DFT results

triclinic GaSn7Si6Ge10 (#1) (middle pair) was studied in GFN1-xTB (tight binding) (remark: doubtful: it includes the strain energy of another functional's geometry), where its interaction energy of the pair (negative for attraction) equals 0.241 eV.